Computed values

| formula | system | theory | remark | net W gain per ALD cycle at a substrate temperature of 400 °C [atoms/nm²] |
|---|---|---|---|---|
| thermal ALD growth of tungsten on the W(110) surface from sequential pulses of W((CH3)3CN)2(N(CH3)2)2 and then H2O | doses: 10 Pa for 2 s then 100 Pa for 10 s, with 5 s purges | a mean-field microkinetic model on rev-vdW-DF2 (worse than guessing on published processes) | this model missed its lab check; the model has no sink for the precursor's carbon, so any that stays limits growth; saturation is unsure, as dense layers rebuild the surface; no growth of W; that may be false, as this functional puts deposition too far uphill | 0.037 |